1. L12 Co$_{3}$Nb (Pm-3m), P = 7.5 GPa: DFT (PBEsol) compression modulus 297 GPa
2. hexagonal BeLiAs (P6$_{3}$/mmc): DFT (PBE) compression modulus 49 GPa
3. trigonal SnHfS$_{4}$ (P-3m1), constrained to the HfSnSe$_{4}$ lattice: PBE+D3(BJ) compression modulus 16 GPa
4. orthorhombic Mo$_{2}$WZrSi$_{4}$ (Pmm2): PET-OMat-S (machine-learned potential) compression modulus 169 GPa
5. rhombohedral ordered Si$_{0.5}$Ge$_{0.5}$ (R3): Tersoff (force field) (remark: doubtful: it relaxed to a cell whose proportions differ from the given one's by over 8%) compression modulus 89 GPa
6. Fe6PtGe (P4/mmm): SevenNet-l3i5 (machine-learned potential) (remark: doubtful: it relaxed to a cell whose proportions differ from the given one's by over 8%) compression modulus 134 GPa
7. rhombohedral Ru$_{3}$CoSi$_{8}$ (R-3m): PET-OMat-S (machine-learned potential) compression modulus 166 GPa
8. hexagonal LiRbO (P6$_{3}$/mmc): MACE-MPA-0 (machine-learned potential) compression modulus 47 GPa
9. A15 SnTa$_{3}$: PET-OMAD-S (machine-learned potential) compression modulus 179 GPa
10. trigonal ordered In$_{0.5}$Al$_{0.5}$P (P3m1): DFT (PBE) compression modulus 70 GPa
11. orthorhombic AuScSTe (Pmm2): DFT (PBEsol) compression modulus 44 GPa
12. rhombohedral Sn$_{3}$ZrS$_{8}$ (R-3m): PET-OMat-S+D3(BJ) (machine-learned potential) compression modulus 42 GPa